Crystal, System, Method, Remark, ΔE_rxn (electronic) [eV], Gibbs free energy of reaction at 200 °C and 1 bar partial pressure of each gas [eV], Gibbs free energy of reaction at 300 °C and 1 bar partial pressure of each gas [eV], Gibbs free energy of reaction at 400 °C and 1 bar partial pressure of each gas [eV]
reaction 1/2 [Cu(iPr-amd)]2(g) + 3/2 [AlI3]2(g) + 11/2 H2(g) → CuAl2(s) + AlH2(iPr-amd)(g) + 9 HI(g), "iPr-amd: N,N'-diisopropylacetamidinate", rev-vdW-DF2, "this method missed its lab check, putting depositions too far uphill", 8.00, 5.56, 5.12, 4.69
the reaction Ta(N(CH3)2)5(g) + 2/3 Si3H8(g) → TaSi2(s) + 5 CH3NCH2(g) + 31/6 H2(g), -, rev-vdW-DF2, "this method missed its lab check, putting depositions too far uphill", 5.12, -1.49, -2.66, -3.84
reaction CoCp(CO)2(g) + 2 AlH(CH3)2(g) → CoAl(s) + AlCp(g) + 1/2 C2H4(g) + 2 CO(g) + 3 CH4(g), -, RPBE//rev-vdW-DF2, "this method missed its lab check, putting depositions too far uphill", -1.33, -2.90, -3.24, -3.57
reaction Rh(hfac)(CO)2(g) + 3 (CH3)2NNH2(g) → Rh(s) + 3 CH3NCH2(g) + 3 HCN(g) + 4 CO(g) + 1/2 H2(g) + 6 HF(g), hfac: hexafluoroacetylacetonate, r²SCAN+rVV10//rev-vdW-DF2, "this method missed its lab check, putting depositions too far uphill", 6.84, -3.59, -5.52, -7.45
the reaction Ir(Me-amd)(CO)2(g) + 1/2 O3(g) → Ir(s) + CH3NC(CH3)NCH2(g) + 2 CO(g) + 1/2 O2(g) + 1/2 H2O(g), "Me-amd: N,N'-dimethylacetamidinate", RPBE//rev-vdW-DF2, "this method missed its lab check, putting depositions too far uphill", 0.61, -1.27, -1.62, -1.97
"reaction Ni(PF3)4(g) + 6 SiH2I2(g) → NiSi2(s) + 4 SiHI3(g) + 4 PF3(g) + 4 H2(g), per Ni(PF3)4 consumed", -, rev-vdW-DF2, "this method missed its lab check, putting depositions too far uphill", 0.42, -2.89, -3.50, -4.11
"1:5 reaction of gaseous MoO2Cl2 and SiH4 yielding one formula unit of solid MoSi2 plus SiCl2(g), 2 SiO(g) and 10 H2(g)", -, rev-vdW-DF2, "this method missed its lab check, putting depositions too far uphill", 1.11, -3.15, -3.95, -4.77
reaction 23 Mo(s) + Mo(CH2CHCH2)4(g) → 12 Mo2C(s) + 10 H2(g), -, r²SCAN+rVV10//rev-vdW-DF2, "this method missed its lab check, putting depositions too far uphill", -6.24, -13.80, -14.87, -15.99